Computed values

clean TiN(100), TiBr4 adsorbed on a full inhibitor layer of butanethiol (bound by BuSH → C4H9S* + ½ H2; 5.6 per nm²), 1.78 nm² supercell, gas pressure 10 Pa; transition-state theory on optB88-vdW//r2SCAN+rVV10 (remark: not checked against measurements; the reference layer relaxed to a lower form; with estimated vibrations); base-10 logarithm of the equilibrium fractional coverage of the intact adsorbate at 400 °C, without reactions: -10.0
non-crystalline SiO₂ with 4.1 surface OH groups per square nanometer, tetrakis(dimethylamido)molybdenum adsorbed on a full inhibitor layer of bis(dimethylamino)dimethylsilane (bound by SiMe2(NMe2)2 + H* → SiC4H12N* + C2H7N; 2.1 per nm²), 1.45 nm² supercell, gas pressure 10 Pa; transition-state theory on HSE06-D3(BJ)//r2SCAN+rVV10 (remark: not checked against measurements; one patch of a glass that a learned potential made; the slab has a lower form; with estimated vibrations); base-10 logarithm of the equilibrium fractional coverage of the intact adsorbate at 250 °C, without reactions: -9.1
bare (111) face of copper, tricarbonyl(1,3-cyclohexadiene)ruthenium adsorbed on a full inhibitor layer of butanethiol (bound by BuSH → C4H9S* + ½ H2; 6.1 per nm²), 1.48 nm² supercell, gas pressure 10 Pa; transition-state theory on r2SCAN+rVV10 (remark: not checked against measurements; with estimated vibrations); base-10 logarithm of the equilibrium fractional coverage of the intact adsorbate at 250 °C, without reactions: -11.4
aminated monoclinic HfO2(001), with 3.8 bridging NH2 and 3.8 bridging OH per nm², Mo(CO)6 adsorbed, 1.06 nm² cell, gas at 10 Pa; transition-state theory on ωB97M-V//r2SCAN+rVV10 (remark: not checked against measurements; the slab has a lower form); base-10 logarithm of the equilibrium fractional coverage of the intact adsorbate at 250 °C, without reactions: -7.1
bare (110) face of tungsten, (cyclopentadienyl)trimethoxohafnium adsorbed on a full inhibitor layer of butanethiol (bound by BuSH → C4H9S* + ½ H2; 6.1 per nm²), less one molecule per cell,, 1.48 nm² supercell, gas pressure 10 Pa; transition-state theory on optB88-vdW//r2SCAN+rVV10 (remark: not checked against measurements; the reference layer relaxed to a lower form; with estimated vibrations); base-10 logarithm of the equilibrium fractional coverage of the intact adsorbate at 250 °C, without reactions: -6.1
(2×2) oxygen-covered Ru(0001) surface (¼ ML in threefold hcp sites), HfCl4 adsorbed on a full inhibitor layer of butanethiol (bound by BuSH → C4H9S* + ½ H2; 5.7 per nm²), less one molecule per cell,, 1.76 nm² supercell, gas pressure 10 Pa; transition-state theory on r2SCAN+rVV10 (remark: not checked against measurements; the reference layer relaxed to a lower form; with estimated vibrations); base-10 logarithm of the equilibrium fractional coverage of the intact adsorbate at 250 °C, without reactions: -10.0
amorphous WO3 with 4.1 OH per nm² (a model of tungsten's native oxide), carrying the product of Ru(PhEt)(Et-chd) → Ru(PhEt)* + Et-chd, H2 adsorbed, 1.46 nm² supercell, gas pressure 10 Pa; transition-state theory on rev-vdW-DF2//r2SCAN+rVV10 (remark: not checked against measurements; its electronic state is in doubt; one patch of a glass that a learned potential made; the precursor's own reaction is doubtful); base-10 logarithm of the equilibrium fractional coverage of the intact adsorbate at 250 °C, without reactions: -7.8
hydroxylated rutile SnO₂(110), with 4.7 terminal OH and 4.7 bridging OH per nm², tricarbonyl(2,3-dimethylbutadiene)ruthenium adsorbed, 1.29 nm² supercell, gas pressure 10 Pa; transition-state theory on optB88-vdW//r2SCAN+rVV10 (remark: not checked against measurements; sensitive to the slab's thickness); base-10 logarithm of the equilibrium fractional coverage of the intact adsorbate at 250 °C, without reactions: -7.0
a-MoO₃ surface (4.1 OH nm⁻²) representing the native oxide of molybdenum, H2 adsorbed on a full inhibitor layer of butanethiol (bound by BuSH + OH* → C4H9S* + H2O; 4.1 per nm²), 1.46 nm² supercell, gas pressure 10 Pa; transition-state theory on rev-vdW-DF2//r2SCAN+rVV10 (remark: r2SCAN+rVV10 missed its lab check on layers' densities and losses; one patch of a glass that a learned potential made); base-10 logarithm of the equilibrium fractional coverage of the intact adsorbate at 250 °C, without reactions: -7.8
hydroxylated wurtzite ZnO(0001), with 5.6 bridging OH per nm², HfCl4 adsorbed on a full inhibitor layer of (dimethylamino)trimethylsilane (bound by SiMe3(NMe2) + H* → SiC3H9* + C2H7N; 2.8 per nm²), 1.44 nm² cell, gas at 10 Pa; transition-state theory on ωB97M-V//r2SCAN+rVV10 (remark: not checked against measurements; it binds more strongly between the inhibitors; rates may be too high at low temperature; the polar slab has an unscreened field; with estimated vibrations); base-10 logarithm of the equilibrium fractional coverage of the intact adsorbate at 250 °C, without reactions: -9.8
a-Si₂N₂O with NH₂, OH and NH surface densities of 1.7, 3.4 and 3.4 nm⁻², tetrakis(dimethylamido)hafnium adsorbed on a full inhibitor layer of (dimethylamino)trimethylsilane (bound by SiMe3(NMe2) + H* → SiC3H9* + C2H7N; 2.5 per nm²), less one molecule per cell,, 1.18 nm² supercell, gas pressure 10 Pa; transition-state theory on optB88-vdW//r2SCAN+rVV10 (remark: not checked against measurements; one patch of a glass that a learned potential made; the slab has a lower form; with estimated vibrations); base-10 logarithm of the equilibrium fractional coverage of the intact adsorbate at 250 °C, without reactions: -5.2
a-Si₃N₄ with 4.3 NH₂/nm² and 4.3 NH/nm², tricarbonyl(trimethylenemethane)ruthenium adsorbed on a full inhibitor layer of 1,2-ethanedithiol (bound by ethanedithiol + NH2* → C2H5S2* + NH3; 3.4 per nm²), 1.16 nm² supercell, gas pressure 10 Pa; transition-state theory on rev-vdW-DF2//r2SCAN+rVV10 (remark: not checked against measurements; one patch of a glass that a learned potential made; the reference layer relaxed to a lower form; the slab has a lower form; with estimated vibrations); base-10 logarithm of the equilibrium fractional coverage of the intact adsorbate at 250 °C, without reactions: -10.0
Cu2O(100) with 5.6 bridging OH per nm² (a model of copper's native oxide), carrying the product of O-H* + Ru(acac)2(CO)2 → O-Ru(acac)(CO)2* + Hacac, H2 adsorbed, 1.43 nm² supercell, gas pressure 10 Pa; transition-state theory on rev-vdW-DF2//r2SCAN+rVV10 (remark: not checked against measurements; the precursor's own reaction is doubtful; the reference surface relaxed to a lower form); base-10 logarithm of the equilibrium fractional coverage of the intact adsorbate at 250 °C, without reactions: -6.2
bare (111) face of rhodium, HfCl4 adsorbed on a full inhibitor layer of butanethiol (bound by BuSH → C4H9S* + ½ H2; 7.0 per nm²), less one molecule per cell,, 0.99 nm² supercell, gas pressure 10 Pa; transition-state theory on rev-vdW-DF2//r2SCAN+rVV10 (remark: not checked against measurements; its electronic state is in doubt; r2SCAN+rVV10's magnetism here may be an artefact; the reference layer relaxed to a lower form; with estimated vibrations); base-10 logarithm of the equilibrium fractional coverage of the intact adsorbate at 250 °C, without reactions: -10.2
bare (110) face of molybdenum, MoF6 adsorbed on a full inhibitor layer of butanethiol (bound by BuSH → C4H9S* + ½ H2; 5.9 per nm²), 1.54 nm² supercell, gas pressure 10 Pa; transition-state theory on r2SCAN+rVV10 (remark: not checked against measurements; each molecule is taken to wait as the bound ion; the adsorbed precursor is ionized, so this holds only at about one per cell; with estimated vibrations); base-10 logarithm of the equilibrium fractional coverage of the intact adsorbate at 400 °C, without reactions: -0.8
hydroxylated monoclinic ZrO2(-111), with 4.5 bridging OH per nm², H2O adsorbed on a full inhibitor layer of ethanol (bound by EtOH + OH* → C2H5O* + H2O; 4.5 per nm²), 1.33 nm² cell, gas at 10 Pa; transition-state theory on rev-vdW-DF2//r2SCAN+rVV10 (remark: r2SCAN+rVV10 missed its lab check on layers' densities and losses); base-10 logarithm of the equilibrium fractional coverage of the intact adsorbate at 250 °C, without reactions: -2.4
bare Co(0001), tetrakis(dimethylamido)hafnium adsorbed on a full inhibitor layer of butanal (bound by butanal → C4H7O* + ½ H2; 6.1 per nm²), less one molecule per cell,, 1.47 nm² cell, gas at 10 Pa; transition-state theory on rev-vdW-DF2//r2SCAN+rVV10 (remark: not checked against measurements; the reference layer relaxed to a lower form; with estimated vibrations); base-10 logarithm of the equilibrium fractional coverage of the intact adsorbate at 250 °C, without reactions: -10.7
H-terminated Si(100)-(2×1), one H per surface dimer atom, bis(tert-butylimido)bis(dimethylamido)molybdenum adsorbed, 2.36 nm² supercell, gas pressure 10 Pa; transition-state theory on optB88-vdW//r2SCAN+rVV10 (remark: not checked against measurements); base-10 logarithm of the equilibrium fractional coverage of the intact adsorbate at 250 °C, without reactions: -7.9